Calculated properties

DFT-PBEsol predicts that Ba2TiSnO6 (space group Fm-3m) has a cell length a of 8.117 Å, a mass density of 6.673 g/cm^3 and a mean nearest-neighbour distance of 2.166 Å. DFT-r2SCAN predicts that spinel Mg2VO4 (moments aligned ferromagnetically) has a magnetization M of 0.14 μB per atom. DFT (LDA) predicts that FeSb2 (space group Pnnm) has a magnetization M of 0.30 μB per atom. r2SCAN+D3(BJ) gives LiAsBr4 (space group C2/m) a calculated minimum direct energy gap of 2.417 eV. DFT (LDA) predicts that Mg2SnSiO6 (space group R3) has a calculated minimum direct energy gap of 3.379 eV. DFT-r2SCAN gives wurtzite GaAs (space group P63mc) (+2.25% shear strain between [11-20] and [1-100]) a strain energy of 1.690 meV atom⁻¹ and a shear stress σs of 1.071 GPa. B3LYP predicts that sinoite (Si2N2O) has a calculated energy gap of 6.92 eV. revTPSS predicts that Nb6WC2N5 (space group P3m1) (remark: doubtful: it includes the strain energy of another functional's geometry) has a formation energy from the elements of -0.86 eV/atom. DFT-PBE gives MnNi3B2C2 (space group P-6m2) an electronic DOS in a window of about ±0.2 eV centered on the Fermi energy of 0.562 states/eV per atom and a spin polarization P close to the Fermi level of 17.87 %. DFT-PBEsol gives ilmenite-type MnNiO3 ((11-20) in-plane biaxial strain of -1.6%) (remark: doubtful) a harmonic average of the effective mass of holes over crystal directions of 1.277 m0. DFT-PBEsol gives ScPb2NbO6 (space group Amm2) ((001) in-plane biaxial strain of +1%) a cell length a of 8.113 Å, a lattice parameter b of 5.852 Å, a unit-cell parameter c of 5.848 Å, a mass density of 7.753 g/cm^3, a mean nearest-neighbour distance of 2.033 Å and a longest center-to-vertex distance in the Pb coordination polyhedron of 2.455 Å. DFT-r2SCAN predicts that galena (PbS) ((001) in-plane biaxial strain of +1.5%) has a strain energy of 5.210 meV atom⁻¹ and a direction-averaged in-plane stress σip (positive for tension) of 2.077 GPa. DFT (LDA) gives HfZr4CN4 (space group R-3m) (+3% strain applied along the [0001] axis) a cell length a of 3.185 Å, a unit-cell parameter c of 40.53 Å, a mass density of 8.552 g/cm^3, a mean nearest-neighbour distance of 2.266 Å, a distance from hafnium to the closest atom in its first coordination shell of 2.242 Å and a longest center-to-vertex distance in the Hf coordination polyhedron of 2.242 Å. PET-MAD-S 1.6 (machine-learned potential) predicts that Ba3SrNb2O9 (space group P-3m1) ((0001) in-plane biaxial strain of -1.5%) has a strain energy of 4.036 meV atom⁻¹ and a direction-averaged in-plane stress σip (positive for tension) of -2.807 GPa. DFT-HSE06 predicts that cubic Co3O4 (remark: doubtful: the run may have ended in a false, metastable or unconverged electronic or spin state) has a magnetization M of 0.43 μB per atom. DFT-HSE06 gives NaFeF3 (space group Cmcm) a magnetization M of 0.80 μB per atom.